First-principles data

We ran r2SCAN meta-GGA on Ti2Ir3Ga2 (R-3m) and found that its mean Bader basin volume (Ti) is 9.2 Å³, its mean Bader basin volume (Ir) is 21.3 Å³ and its mean Bader basin volume (Ga) is 13.8 Å³. When CaCuSi (I4_1md, no. 109) is calculated with r2SCAN meta-GGA, the mean Bader basin volume (Ca) is 13.8 Å³, the mean Bader basin volume (Cu) is 20.2 Å³ and the mean Bader basin volume (Si) is 25.3 Å³. We ran r2SCAN+rVV10 on C10H15NO3 (P21) and found that its mean Bader basin volume (C) is 7.2 Å³, its mean Bader basin volume (H) is 6.0 Å³, its mean Bader basin volume (O) is 15.5 Å³ and its mean Bader basin volume (N) is 10.6 Å³. When K3Na2SiP3 (Cmce, no. 64) is calculated with r2SCAN+rVV10, the mean Bader basin volume (K) is 23.6 Å³, the mean Bader basin volume (Na) is 9.6 Å³, the mean Bader basin volume (Si) is 11.1 Å³ and the mean Bader basin volume (P) is 42.1 Å³. We ran r2SCAN meta-GGA on PdCuAu6 (P4/mmm, no. 123) and found that its mean Bader basin volume (Pd) is 15.3 Å³, its mean Bader basin volume (Cu) is 11.4 Å³ and its mean Bader basin volume (Au) is 17.5 Å³. We ran r2SCAN meta-GGA on cubic perovskite RbPbF3 and found that its mean Bader basin volume (Rb) is 30.8 Å³, its mean Bader basin volume (Pb) is 21.1 Å³ and its mean Bader basin volume (F) is 19.3 Å³. When Ta2Nb5Ga (I4/mmm) is calculated with r2SCAN meta-GGA, the mean Bader basin volume (Ta) is 18.5 Å³, the mean Bader basin volume (Nb) is 17.4 Å³ and the mean Bader basin volume (Ga) is 18.3 Å³. We ran r2SCAN meta-GGA on Eu2Co12P7 (P-6, no. 174) and found that its mean Bader basin volume (Eu) is 15.3 Å³, its mean Bader basin volume (Co) is 10.4 Å³ and its mean Bader basin volume (P) is 14.0 Å³.